DFT results

Formula & System & Theory & Remark & Result \\
\hline
amorphous In2O3 & O atom (bonded to 4 In; 3.31 Å from the defect) at an O vacancy (charge 0; the missing O was bonded to 4 In; nearest metals In at 1.8 Å, In at 2.0 Å, In at 2.6 Å, In at 3.0 Å and In at 3.7 Å) & r2SCAN meta-GGA & not checked against measurements; a learned potential made the glass; it may ionize in a larger cell; with the core hole its sign may differ & initial-state oxygen 1s core-electron binding energy minus its mean value in the film without defects 0.28 eV; initial-state contribution to the O 1s binding energy shift, referenced to the same atom with no defect present 0.03 eV \\
amorphous gallium zinc oxide with an atomic Ga:Zn ratio of 2:1 & O atom (bonded to 2 Ga and 1 Zn; 2.43 Å from the defect) at an O vacancy (charge +2; the missing O was bonded to 3 Ga; nearest metals Ga at 2.0 Å, Ga at 2.2 Å, Ga at 2.4 Å, Zn at 3.1 Å and Ga at 3.1 Å) & r2SCAN meta-GGA & not checked against measurements; a learned potential made the glass; without the cell's charged background, about 0.2 eV higher per unit of positive charge; with the core hole its sign may differ & initial-state oxygen 1s core-electron binding energy minus its mean value in the film without defects 0.59 eV; initial-state contribution to the O 1s binding energy shift, referenced to the same atom with no defect present 0.51 eV \\
amorphous InGaZnO4 of low density (5.24 g/cm³) & O atom (bonded to 1 In, 1 Ga and 1 Zn; 3.16 Å from the defect) at interstitial H (charge -1; as H on metal; nearest metals Zn at 1.6 Å, Zn at 1.7 Å, Ga at 2.7 Å, Zn at 3.1 Å and In at 3.1 Å) & r2SCAN meta-GGA & not checked against measurements; a learned potential made the glass; usually not the lowest form at this charge; without the cell's charged background, about 0.2 eV higher per unit of positive charge; with the core hole its sign may differ & initial-state oxygen 1s core-electron binding energy minus its mean value in the film without defects -0.62 eV; initial-state contribution to the O 1s binding energy shift, referenced to the same atom with no defect present 0.05 eV \\
amorphous In-Ga oxide (In:Ga = 1:1) & O atom (neighbours Ga at 1.86 Å (which has 5 O), In at 2.05 Å (5 O), In at 2.24 Å (6 O)), defect-free, quenched sample 3 & r2SCAN meta-GGA & not checked against measurements; a learned potential made the glass & initial-state oxygen 1s core-electron binding energy minus its mean value in the film without defects -0.19 eV \\
a-In–Ga–Zn–O with cation ratio In:Ga:Zn = 3:2:1 & O atom (bonded to 1 In, 1 Ga and 1 Zn; 2.74 Å from the defect) at an O vacancy (charge 0; the missing O was bonded to 2 In and 1 Zn; nearest metals In at 1.6 Å, In at 2.3 Å, Ga at 2.8 Å, Zn at 2.9 Å and Ga at 3.4 Å) & r2SCAN meta-GGA & not checked against measurements; a learned potential made the glass; with the core hole its sign may differ & initial-state oxygen 1s core-electron binding energy minus its mean value in the film without defects -0.17 eV; initial-state contribution to the O 1s binding energy shift, referenced to the same atom with no defect present 0.48 eV \\
amorphous In-Ga oxide (In:Ga = 2:1) & O atom (bonded to 2 In and 2 Ga; 3.40 Å from the defect) at an O vacancy (charge 0; the missing O was bonded to 3 In and 1 Ga; nearest metals In at 1.7 Å, In at 2.0 Å, Ga at 2.2 Å, In at 2.7 Å and Ga at 3.3 Å) & r2SCAN meta-GGA & not checked against measurements; a learned potential made the glass; includes a lasting rearrangement of the glass; with the core hole its sign may differ & initial-state oxygen 1s core-electron binding energy minus its mean value in the film without defects 0.50 eV; initial-state contribution to the O 1s binding energy shift, referenced to the same atom with no defect present 0.29 eV \\
a-In–Ga–Zn–O with cation ratio In:Ga:Zn = 2:1:3 & O atom (bonded to 1 Ga and 2 Zn; 2.78 Å from the defect) at an O vacancy (charge +2; the missing O was bonded to 2 In, 1 Ga and 1 Zn; nearest metals In at 2.4 Å, In at 2.5 Å, Zn at 2.6 Å, Ga at 2.8 Å and Zn at 2.9 Å) & r2SCAN meta-GGA & not checked against measurements; a learned potential made the glass; without the cell's charged background, about 0.2 eV higher per unit of positive charge; with the core hole its sign may differ & initial-state oxygen 1s core-electron binding energy minus its mean value in the film without defects -0.78 eV; initial-state contribution to the O 1s binding energy shift, referenced to the same atom with no defect present 0.53 eV \\
amorphous In-Ga-Zn oxide (In:Ga:Zn = 1:2:1) & O atom (bonded to 1 In, 1 Ga and 1 Zn; 2.97 Å from the defect) at interstitial H (charge -1; as H on metal; nearest metals Zn at 1.8 Å, In at 1.9 Å, Zn at 2.8 Å, Ga at 3.0 Å and Zn at 3.2 Å) & r2SCAN meta-GGA & not checked against measurements; a learned potential made the glass; usually not the lowest form at this charge; includes a lasting rearrangement of the glass; without the cell's charged background, about 0.2 eV higher per unit of positive charge; with the core hole its sign may differ & initial-state oxygen 1s core-electron binding energy minus its mean value in the film without defects -0.15 eV; initial-state contribution to the O 1s binding energy shift, referenced to the same atom with no defect present 0.02 eV \\
amorphous In-Ga-Zn oxide (In:Ga:Zn = 1:1:4) & O atom (bonded to 1 Ga and 2 Zn; 3.30 Å from the defect) at interstitial H (charge -1; as a hydroxyl; nearest metals Zn at 2.2 Å, Zn at 2.4 Å, Zn at 2.4 Å, Ga at 2.6 Å and In at 2.9 Å) & r2SCAN meta-GGA & not checked against measurements; a learned potential made the glass; it may ionize in a larger cell; metals trap two of the electrons, and in HSE06 such forms are almost never as stable as charge +1; without the cell's charged background, about 0.2 eV higher per unit of positive charge; with the core hole its sign may differ & initial-state oxygen 1s core-electron binding energy minus its mean value in the film without defects -0.56 eV; initial-state contribution to the O 1s binding energy shift, referenced to the same atom with no defect present -0.11 eV \\
amorphous indium gallium oxide with an atomic In:Ga ratio of 3:1 & O atom (bonded to 3 In and 1 Ga; 2.79 Å from the defect) at interstitial H (charge -1; as H on metal; nearest metals In at 1.8 Å, In at 2.2 Å, In at 2.5 Å, In at 3.0 Å and In at 3.1 Å) & r2SCAN meta-GGA & not checked against measurements; a learned potential made the glass; usually not the lowest form at this charge; without the cell's charged background, about 0.2 eV higher per unit of positive charge; with the core hole its sign may differ & initial-state oxygen 1s core-electron binding energy minus its mean value in the film without defects 0.01 eV; initial-state contribution to the O 1s binding energy shift, referenced to the same atom with no defect present -0.14 eV \\
a-In–Ga–Zn–O with cation ratio In:Ga:Zn = 2:1:1 & O atom (bonded to 1 In, 1 Ga and 1 Zn; 2.76 Å from the defect) at an O vacancy (charge 0; the missing O was bonded to 2 In, 1 Ga and 1 Zn; nearest metals Ga at 1.7 Å, In at 2.0 Å, In at 2.2 Å, Zn at 2.2 Å and Zn at 3.1 Å) & r2SCAN meta-GGA & not checked against measurements; a learned potential made the glass; it may ionize in a larger cell; with the core hole its sign may differ & initial-state oxygen 1s core-electron binding energy minus its mean value in the film without defects 0.30 eV; initial-state contribution to the O 1s binding energy shift, referenced to the same atom with no defect present -0.05 eV \\
a-In–Ga–Zn–O with cation ratio In:Ga:Zn = 1:3:6 & O atom (bonded to 1 In, 1 Ga and 2 Zn; 2.92 Å from the defect) at an O vacancy holding one H (charge -1; as H on metal; the missing O was bonded to 1 In, 1 Ga and 2 Zn; nearest metals Ga at 1.9 Å, Zn at 2.0 Å, Zn at 2.3 Å, In at 2.9 Å and Zn at 3.5 Å) & r2SCAN meta-GGA & not checked against measurements; a learned potential made the glass; it may ionize in a larger cell; metals trap two of the electrons, and in HSE06 such forms are almost never as stable as charge +1; without the cell's charged background, about 0.2 eV higher per unit of positive charge; with the core hole its sign may differ & initial-state oxygen 1s core-electron binding energy minus its mean value in the film without defects 0.64 eV; initial-state contribution to the O 1s binding energy shift, referenced to the same atom with no defect present 0.12 eV \\